Simulation summary

compound & space group & case & method & remark & result \\
\hline
rhombohedral RaNiBr$_{6}$ (radium nickel bromide) & R-3m, #166 & - & optB86b-vdW & - & volume 28.6 Å³/atom \\
La2YRu3Si6 & C2/m & - & HSE & - & volume 18.6 Å³/atom \\
rhombohedral La-Pt-Au compound La$_{2}$PtAu & R-3m, #166 & - & WC & without LO-TO splitting & highest zone-center phonon frequency 142 cm-1 \\
rhombohedral Mo$_{2}$AlC (molybdenum aluminum carbide) & R-3m, #166 & fixed Ti$_{2}$AlC cell & PET-OMat-S (machine-learned potential) & - & lowest optical phonon at the zone centre (negative if imaginary) 133.5 cm⁻¹ \\
tetragonal CaIrNiSi$_{2}$ (calcium iridium nickel silicide) & I-4m2, #119 & - & GGA-PBEsol & without LO-TO splitting & highest zone-center phonon frequency 409 cm-1 \\
Mg2Hg4Se5S & Cm & +1.5% biaxial strain in the (100) plane & GGA-PBEsol & - & energy relative to the unstrained cell 2.528 meV/atom; mean in-plane stress, positive in tension 0.995 GPa \\
hexagonal Co$_{6}$ZnGaSi$_{4}$ (cobalt zinc gallium silicide) & P6/mmm, #191 & - & GGA-PBEsol & - & volume 12.6 Å³/atom \\
cubic Ti-Ru-Pt-Al compound TiRuPtAl & F-43m, #216 & - & MS2 & - & formation energy -0.89 eV/atom \\